Computed values

PET-MAD-S 1.6 (machine-learned potential) run on CN₃V₂W₂ (Pm) finished: volume = 10 Å3/atom